Simulation summary

TaNbW2 (P2/m) was studied in HSE, where its density of states within about 0.2 eV of the Fermi level equals 0.643 states/eV per atom and its mean Fermi velocity equals 6.135 10⁵ m/s.